Calculated properties

DFT (r2SCAN) run on Cu2ZnSnSeS3 [P1] finished: zz component of the Zn electric-field-gradient tensor in its principal axis system = 0.72 ×10²¹ V/m², asymmetry parameter η of the Zn EFG tensor = 0.50, magnitude of C_Q(Zn) = 2.12 MHz, highest Zn NQR frequency = 0.609 MHz, zz component of the Sn electric-field-gradient tensor in its principal axis system = -1.46 ×10²¹ V/m², asymmetry parameter η of the Sn EFG tensor = 0.81